Q: What does r2SCAN with semicore states give for a Zn atom (bonded to 4 O at 1.88 to 2.16 Å) in InGaZnO4 (amorphous, quench rate = 3 K/ps) (defect-free, melt-quenched sample 7) (remark: such values missed their lab check; a learned potential made the glass; the sign means little, as η is near 1)?
A: The ⁶⁷Zn quadrupolar coupling constant C_Q is -30.1 MHz.